DFT results

| crystal | space group | functional | remark | result |
|---|---|---|---|---|
| W₃Ca₂O₈ | No. 8 | HSE06 + SOC | - | relaxation-time-normalized electrical conductivity of the undoped crystal at 900 K 7.2e-05 ×10¹⁸ per Ω m s |
| ScTaIr2Sb2 | Pmn21 | r²SCAN + SOC | The undoped crystal's own electrons and holes change the coefficient by 10 μV/K or more up to 10¹⁹ per cm³ at 900 K, and the second set's often at heavier doping and lower temperature too. Those values hang on the gap, and on giving electrons and holes the same relaxation time. HSE06 gives these bands a gap of 1.12 eV | relaxation-time-normalized electrical conductivity of the undoped crystal at 600 K 0.0039 ×10¹⁸ per Ω m s; relaxation-time-normalized electrical conductivity of the undoped crystal at 900 K 0.072 ×10¹⁸ per Ω m s |
| selenium monosulfide | No. 5 | r²SCAN + SOC | - | intrinsic conductivity per unit relaxation time (σ/τ) along the best-conducting principal axis at T = 900 K 0.0016 ×10¹⁸ per Ω m s; second-largest principal value of intrinsic σ/τ at 900 K 0.00070 ×10¹⁸ per Ω m s; undoped conductivity-to-relaxation-time ratio in the third most conductive principal direction at 900 K 0.00038 ×10¹⁸ per Ω m s |
| Ag2MgSiTe4 | I-42m | r²SCAN + SOC | The undoped crystal's own electrons and holes change the coefficient by 10 μV/K or more up to 10¹⁸ per cm³ at 900 K, and the second set's often at heavier doping and lower temperature too. Those values hang on the gap, and on giving electrons and holes the same relaxation time. r2SCAN usually makes a gap too narrow. HSE06 gives these bands a gap of 1.22 eV | intrinsic a-axis conductivity per unit relaxation time (σa/τ) at T = 600 K 0.00081 ×10¹⁸ per Ω m s; intrinsic a-axis conductivity per unit relaxation time (σa/τ) at T = 900 K 0.029 ×10¹⁸ per Ω m s; undoped electrical conductivity over relaxation time along the c axis at 600 K 0.00060 ×10¹⁸ per Ω m s; undoped electrical conductivity over relaxation time along the c axis at 900 K 0.018 ×10¹⁸ per Ω m s |
| SnBeAsP | No. 24 | r²SCAN + SOC | The undoped crystal's own electrons and holes change the coefficient by 10 μV/K or more up to 10¹⁸ per cm³ at 900 K, and the second set's often at heavier doping and lower temperature too. Those values hang on the gap, and on giving electrons and holes the same relaxation time. r2SCAN usually makes a gap too narrow. HSE06 gives these bands a gap of 1.33 eV | relaxation-time-normalized electrical conductivity of the undoped crystal at 600 K 0.00043 ×10¹⁸ per Ω m s; relaxation-time-normalized electrical conductivity of the undoped crystal at 900 K 0.020 ×10¹⁸ per Ω m s |
| AuCuS₄ | No. 13 | HSE06 + SOC | - | relaxation-time-normalized electrical conductivity of the undoped crystal at 600 K 0.0067 ×10¹⁸ per Ω m s; relaxation-time-normalized electrical conductivity of the undoped crystal at 900 K 0.14 ×10¹⁸ per Ω m s |
| MoWSe₄ | No. 187 | HSE06 + SOC | - | relaxation-time-normalized electrical conductivity of the undoped crystal at 600 K 4.2e-05 ×10¹⁸ per Ω m s; relaxation-time-normalized electrical conductivity of the undoped crystal at 900 K 0.0045 ×10¹⁸ per Ω m s |
| TiHfMg₂N₄ | No. 10 | r²SCAN + SOC | The undoped crystal's own electrons and holes change the coefficient by 10 μV/K or more up to 10¹⁸ per cm³ at 900 K, and the second set's often at heavier doping and lower temperature too. Those values hang on the gap, and on giving electrons and holes the same relaxation time. r2SCAN usually makes a gap too narrow. HSE06 gives these bands a gap of 1.54 eV | relaxation-time-normalized electrical conductivity of the undoped crystal at 600 K 0.0011 ×10¹⁸ per Ω m s; relaxation-time-normalized electrical conductivity of the undoped crystal at 900 K 0.043 ×10¹⁸ per Ω m s |
| wurtzite-stannite copper cadmium germanium sulfide | - | r²SCAN + SOC | The undoped crystal's own electrons and holes change the coefficient by 10 μV/K or more up to 10¹⁹ per cm³ at 900 K, and the second set's often at heavier doping and lower temperature too. Those values hang on the gap, and on giving electrons and holes the same relaxation time. r2SCAN usually makes a gap too narrow. HSE06 gives these bands a gap of 1.67 eV | intrinsic a-axis conductivity per unit relaxation time (σa/τ) at T = 600 K 0.0020 ×10¹⁸ per Ω m s; intrinsic a-axis conductivity per unit relaxation time (σa/τ) at T = 900 K 0.051 ×10¹⁸ per Ω m s; σb/τ (undoped, 600 K) 0.0017 ×10¹⁸ per Ω m s; σb/τ (undoped, 900 K) 0.044 ×10¹⁸ per Ω m s; undoped electrical conductivity over relaxation time along the c axis at 600 K 0.0020 ×10¹⁸ per Ω m s; undoped electrical conductivity over relaxation time along the c axis at 900 K 0.052 ×10¹⁸ per Ω m s |
| CuSi₂P₃ | No. 9 | r²SCAN + SOC | The undoped crystal's own electrons and holes change the coefficient by 10 μV/K or more up to 10¹⁸ per cm³ at 600 K and up to 10¹⁹ at 900 K, and the second set's often at heavier doping and lower temperature too. Those values, of which some even have their sign reversed, hang on the gap, and on giving electrons and holes the same relaxation time. r2SCAN usually makes a gap too narrow. HSE06 gives these bands a gap of 0.98 eV | intrinsic conductivity per unit relaxation time (σ/τ) along the best-conducting principal axis at T = 300 K 0.00034 ×10¹⁸ per Ω m s; intrinsic conductivity per unit relaxation time (σ/τ) along the best-conducting principal axis at T = 600 K 0.14 ×10¹⁸ per Ω m s; intrinsic conductivity per unit relaxation time (σ/τ) along the best-conducting principal axis at T = 900 K 1.3 ×10¹⁸ per Ω m s; second-largest principal value of intrinsic σ/τ at 300 K 8.1e-05 ×10¹⁸ per Ω m s; second-largest principal value of intrinsic σ/τ at 600 K 0.033 ×10¹⁸ per Ω m s; second-largest principal value of intrinsic σ/τ at 900 K 0.37 ×10¹⁸ per Ω m s |
| ScCuBaSe₃ | No. 63 | HSE06 + SOC | - | intrinsic a-axis conductivity per unit relaxation time (σa/τ) at T = 900 K 0.0015 ×10¹⁸ per Ω m s; σb/τ (undoped, 900 K) 0.00051 ×10¹⁸ per Ω m s; undoped electrical conductivity over relaxation time along the c axis at 900 K 0.00069 ×10¹⁸ per Ω m s |
| NbAu₃Te₂Se₂ | No. 35 | r²SCAN + SOC | The undoped crystal's own electrons and holes change the coefficient by 10 μV/K or more up to 10¹⁸ per cm³ at 900 K, and the second set's often at heavier doping and lower temperature too. Those values hang on the gap, and on giving electrons and holes the same relaxation time. r2SCAN usually makes a gap too narrow. HSE06 gives these bands a gap of 1.46 eV | intrinsic a-axis conductivity per unit relaxation time (σa/τ) at T = 600 K 0.00023 ×10¹⁸ per Ω m s; intrinsic a-axis conductivity per unit relaxation time (σa/τ) at T = 900 K 0.013 ×10¹⁸ per Ω m s; σb/τ (undoped, 600 K) 0.00015 ×10¹⁸ per Ω m s; σb/τ (undoped, 900 K) 0.0099 ×10¹⁸ per Ω m s; undoped electrical conductivity over relaxation time along the c axis at 600 K 0.00016 ×10¹⁸ per Ω m s; undoped electrical conductivity over relaxation time along the c axis at 900 K 0.0094 ×10¹⁸ per Ω m s |